- CuThSe(0 0 1) slab (space group P4/nmm): r²SCAN adsorption energy E_ads of F at the r2SCAN level -1.51 eV
- Pr₂Ni₂Ag(0 1 0) slab (space group Cmmm): r²SCAN adsorption energy E_ads of F at the r2SCAN level -2.549 eV
- γ2-Mn₅Al₈(112̄0) slab (space group R3m), slab: large: r²SCAN adsorption energy E_ads of F at the r2SCAN level -1.746 eV
- HfZr₄C₄(1 0 1) slab (space group C2/m), slab: large: r²SCAN adsorption energy E_ads of F at the r2SCAN level -2.766 eV